C6H10N18O2 in P-1; r2SCAN meta-GGA; r2SCAN gap without the coupling 3.06 eV
monoclinic La₃O₃(PO₄) in C2/m; r2SCAN meta-GGA; mean Bader basin volume (La) 19.5 Å³; mean Bader basin volume (P) 2.8 Å³; mean Bader basin volume (O) 15.5 Å³
tetragonal Sr₅Cu₃ in I4/mcm; r2SCAN meta-GGA; width of hyperbolic range 0.00 eV; mean interband ε2 from 800 to 2500 nm 36
CaMg2As2 in P-3m1; HSE06 hybrid DFT; calculated least direct gap 2.42 eV; calculated band gap with spin-orbit coupling 1.85 eV
tetragonal BaMnSbF in P4/nmm; r2SCAN+rVV10; field gradient Vzz (Ba) 3.67 ×10²¹ V/m²; field gradient's asymmetry (Ba) 0.00; quadrupole coupling size (Ba) 20.9 MHz; highest NQR line (Ba) 10.5 MHz; field gradient Vzz (Mn) 1.12 ×10²¹ V/m²; field gradient's asymmetry (Mn) 0.00
monoclinic La₃Zn₄Si₂ in C2/m; r2SCAN meta-GGA; permittivity at 633 nm (ε1) 1.9; permittivity at 633 nm (ε2) 18
monoclinic EuNiF₅ in C2/c; r2SCAN+U; mean electron effective mass 21.00 m_e
tetragonal ScMn₂Pd₉ in P4/mmm; r2SCAN meta-GGA; field gradient Vzz (Sc) -0.22 ×10²¹ V/m²; field gradient's asymmetry (Sc) 0.00; quadrupole coupling size (Sc) 1.16 MHz; highest NQR line (Sc) 0.248 MHz; field gradient Vzz (Mn) 0.03 ×10²¹ V/m²